[r2SCAN+rVV10] Ga0.75Sc0.25N with 12.5% cation-site B doping in the layered-hexagonal (h-BN-type) phase, layers held planar, stress-free, Ga30Sc12B6N48 SQS supercell, one configuration: volume per cation site = 22.50 Å³, c/a ratio = 1.446
[harmonic transition-state theory on optB88-vdW//rev-vdW-DF2] AlClI* dissociation to AlCl* + I* on the IrAl(110) surface exposing both Al and Ir (remark: the same calculation in rev-vdW-DF2 missed its lab check on barriers; DFT didn't follow the whole path): log10 of the forward rate constant in s⁻¹ (200 °C) = 10.2, log10 of the forward rate constant in s⁻¹ (300 °C) = 10.6, log10 of the forward rate constant in s⁻¹ (400 °C) = 10.8, log10 of the backward rate constant in s⁻¹ (300 °C, per site at unit coverages) = 6.8
[r2SCAN+rVV10] Ti lattice-matched in-plane to an Zr(0001) substrate, 1 monolayer (remark: the slab's magnetism may be an artefact): work function = 3.84 eV, shortest distance from the first layer to substrate Zr = 2.93 Å, magnitude of the top layer's Hirshfeld spin moment per atom = 1.34 μB, top layer's d-band centre relative to the Fermi level = 1.01 eV
[harmonic transition-state theory on optB88-vdW//rev-vdW-DF2] reaction AlBr* → Al* + Br* on Al-terminated γ-TiAl(110) (remark: the same calculation in rev-vdW-DF2 missed its lab check on barriers): log10 of the forward rate constant in s⁻¹ (200 °C) = 3.3, log10 of the forward rate constant in s⁻¹ (300 °C) = 4.9, log10 of the forward rate constant in s⁻¹ (400 °C) = 6.0, log10 of the backward rate constant in s⁻¹ (300 °C, per site at unit coverages) = 11.5, log10 of the reaction probability per collision from the gas (300 °C) = 0.0
[r2SCAN on r2SCAN+rVV10 geometries] freestanding (211)-oriented antipolar Pbca ZrO2 thin film with a thickness of 5 cation layers, indexing cell 10.1 Å × 5.3 Å × 5.1 Å, H2O uptake of 4 per 91 Å² per side (remark: not checked against measurements; sensitive to the arrangement of H): magnitude of the difference between its faces' vacuum levels = 0.00 eV
[LAK on r2SCAN geometries] amorphous InGaZnO4 (cooled at 270 K/ps), O atom (bonded to 1 In and 2 Ga; 3.10 Å from the defect) at an O vacancy (charge 0; the missing O was bonded to 2 Ga and 1 Zn; nearest metals Zn at 1.6 Å, Ga at 1.8 Å, Ga at 1.8 Å, Zn at 3.2 Å and In at 3.4 Å) (remark: such values missed their lab check; a learned potential made the glass): quadrupole coupling C_Q of ¹⁷O = 5.40 MHz
[scalar-relativistic r2SCAN] isolated neutral Al–Hf atom pair, lowest-energy electronic solution found, vs. two non-interacting atoms (remark: not checked against measurements): interaction energy (0.25 Å apart) = 8874.2 eV, interaction energy (0.3 Å apart) = 5621.6 eV, interaction energy (0.35 Å apart) = 3738.4 eV, interaction energy (0.4 Å apart) = 2593.6 eV, interaction energy (0.45 Å apart) = 1852.3 eV, interaction energy (0.5 Å apart) = 1343.5 eV
[LDA on r2SCAN+rVV10 geometries] a proton bound to O at the 180° domain wall on (010) in polar orthorhombic (Pca21) HfO2, with the tetragonal pattern reversed and the polar layers in register, which is locally Pbca, charge +1, defect at (0.25, 0.75, 0.25) of the non-polar parent's cell, 3-fold O site, one defect per 53 Å² of wall, wall moving with oxygen crossing the cation plane (remark: not checked against measurements; uncorrected for its images' field, which can attract the wall): barrier for the wall to step through the defect (easier direction) = 0.807 eV, barrier for the wall to step through the defect (harder direction) = 0.842 eV, highest overall climb for the wall to pass the defect (easier direction) = 0.936 eV, highest overall climb for the wall to pass the defect (harder direction) = 0.947 eV
[ωB97M-V/SMD//B3LYP-D4] third transition state in the aqueous cleavage of the Si-N bond of Si(NHSiH3)2(OH)-NHSiH3 (a cluster model of silicon nitride) by H3PO4 with H3O⁺, 3 further explicit waters, etchant at 1 mol/L, its parts already together, associative path; at this point: Si-N breaks: Si-N Wiberg bond order (bond to the leaving group) = 0.13, intrinsic atomic orbital charge on the central Si = 1.84 e, intrinsic atomic orbital charge on the leaving N = -1.00 e
[DD-PBE0 on HSE06 geometries] alpha-quartz SiO2, Al-for-Si substitution complexed with a C-for-Si substitution, charge +1, spin 1, about C1 symmetry, nucleus: O with 1 Si at 1.60 Å and 1 Al at 1.68 Å, 5.17 Å from the atom with the most spin: isotropic ¹⁷O hyperfine coupling a = -2.10 MHz, axial ¹⁷O hyperfine coupling b (A∥ = a + 2b) = -3.34 MHz, quadrupole coupling eQVzz/h of ¹⁷O = -4.05 MHz, net spin on the atom (in its Voronoi cell) = 0.035 electrons
[unimolecular rate theory on ωB97M-V//PBE0-D3(BJ)] gaseous IrF5, N2 bath gas at 100 Pa, reactant at 10 Pa (remark: this method missed its lab check on main-group rates): log10 of an upper bound on the total one-step unimolecular decomposition rate in s⁻¹ (100 °C) = -7.9, log10 of an upper bound on the total one-step unimolecular decomposition rate in s⁻¹ (200 °C) = -3.3, log10 of an upper bound on the total one-step unimolecular decomposition rate in s⁻¹ (300 °C) = -0.5, log10 of an upper bound on the total one-step unimolecular decomposition rate in s⁻¹ (400 °C) = 1.3, temperature at which an upper bound on the total one-step unimolecular decomposition rate reaches 0.01 s⁻¹ = 240 °C
[r2SCAN+rVV10] H/GaN(0001), with the reaction site excluded from the H coverage, reaction Cl* → Cl(g) (desorption of a radical) at a surface Ga atom, θ_H = 0.75 ML, neighbouring Ga site occupied by H, cell area 1.05 nm²: length of the Ga-Cl bond before it breaks = 2.17 Å
[DFT-LDA] wurtzite AlN with Mg on 16.7% of the cation sites and Ti on 16.7% of the cation sites, stress-free, one quasi-random Al32Mg8Ti8N48 cell, uniform polarization reversal through the layered hexagonal structure (remark: the same calculation in r2SCAN+rVV10 missed its lab check; real films switch at far lower fields): intrinsic coercive field from the path's steepest slope (forward) = 11.7 MV/cm, intrinsic coercive field from the path's steepest slope (backward) = 11.3 MV/cm
[r2SCAN+rVV10] Al0.83Sc0.17N in the NaCl (B1) structure containing 50% gallium on the metal sites, stress-free, Ga24Al16Sc8N48 SQS supercell, one configuration: effective coordination number of N = 5.9, mean bond length of N = 2.098 Å
[ωB97M-V//ωB97X-D3(BJ)] gaseous CCl2, name: dichloromethylene: C 2p share of the extra electron's orbital in the relaxed anion = 74 %, Cl 3p share of the extra electron's orbital in the relaxed anion = 21 %, share of the extra electron's orbital in the relaxed anion that lies outside the free atoms' occupied shells = 4 %, root-mean-square radius of the extra electron's orbital in the relaxed anion = 1.5 Å
[BEEF-vdW on rescaled rev-vdW-DF2 geometries] Si in place of one Ni atom 4.0 Å below the ferromagnetic Ni(111) surface (remark: the same calculation in rev-vdW-DF2 missed its lab check on pure metals): substitution energy (Si taken from solid Si, Ni returned to ferromagnetic solid Ni) = -1.47 eV
[harmonic transition-state theory on optB88-vdW//rev-vdW-DF2] SiH2Cl2* → SiH2Cl* + Cl* on Ir(111) (remark: the same calculation in rev-vdW-DF2 missed its lab check on barriers; it probably has a faster way to split; only an estimate, as no saddle converged; a reactant or product has no intact minimum): log10 of the backward rate constant in s⁻¹ (300 °C, per site at unit coverages) = 1.6
[harmonic transition-state theory on RPBE//rev-vdW-DF2] the reaction CH3CHCH2* → CH2CHCH2* + H* on Si-terminated MnP-type RhSi(011) (axes b < a < c): log10 of the forward rate constant in s⁻¹ (200 °C) = 7.0, log10 of the forward rate constant in s⁻¹ (300 °C) = 8.2, log10 of the forward rate constant in s⁻¹ (400 °C) = 9.0, log10 of the backward rate constant in s⁻¹ (300 °C, per site at unit coverages) = 7.6, log10 of the reaction probability per collision from the gas (300 °C) = -7.9
[harmonic transition-state theory on r2SCAN+rVV10//rev-vdW-DF2] reaction NiCp2* → Ni(cyclo[CCHCHCHCH])(Cp)* + H* on Ni/Si-terminated NiSi(111) precovered with 2.6 H per nm², slab cell with a surface area of 1.54 nm² (remark: the same calculation in rev-vdW-DF2 missed its lab check on clean surfaces' barriers; any barrier to entering the layer is left out; may be too fast, as any rise to the separated fragments isn't counted): log10 of the reaction probability per collision from the gas (300 °C, if the layer doesn't block it) = -0.2
[r2SCAN ΔSCF on HSE06 geometries] SiO2/Si(001) (model 2), O atom (bonded to 2 Si at 1.61 to 1.72 Å with an angle of 146°; 3.3 Å from the defect's centre; 0.8 Å into the Si from the interface) at interstitial H (charge -1; 3.1 Å into the Si from the interface) in a stack (remark: atoms' shifts narrowly missed their lab check; one small model of the interface): core-level O 1s binding-energy shift (relative to the same atom without the defect) = -1.11 eV
[DFT-LDA] monoclinic (P21/c) HfO2 with Sn on 6.25% of the cation sites, clamped to the polar phase's (111) plane at +2% biaxial strain, in its own lowest orientation, one quasi-random Hf30Sn2O64 cell (remark: not checked against measurements): mean static permittivity (at fixed strain) = 18.3, static permittivity normal to the film (at fixed strain, with its long axis at about 55° to the film's normal, its twofold axis at about 55° to the film's normal and the normal within its obtuse angle) = 18.9, mean optical permittivity = 5.14, lowest principal static permittivity (at fixed strain) = 15.4, middle principal static permittivity (at fixed strain) = 19.3, highest principal static permittivity (at fixed strain) = 20.1
[HSE06+rVV10 on r2SCAN+rVV10 geometries] one Na atom on free-standing pristine monolayer 1H-MoS2, at 6% biaxial tension (remark: the same calculation in r2SCAN+rVV10 missed its lab check): binding energy (at its deepest site, against the free atom, positive if bound) = 2.55 eV, energy relative to the free atom (at the transition state for passing through) = 1.27 eV
[r2SCAN on PBEsol geometries] Ru2Al3 (I4/mmm), randomly placed Al atoms on Ru sites, 6.0 per 100 lattice sites, or 15% of the Ru sites: rough share of the projected density of states at the Fermi level (on Al) = 16 %, rough share of the projected density of states at the Fermi level (on Ru) = 84 %
[r2SCAN-D4//ωB97X-D3(BJ)] reaction intermediate of TiI4 + AlH(CH3)2 → TiHI3 + Al(CH3)2I (ligand exchange, gas phase), S = 0, new bonds formed and old bonds not yet broken (remark: not checked against measurements): enthalpy at 298 K relative to the separated reactants = -81.4 kJ/mol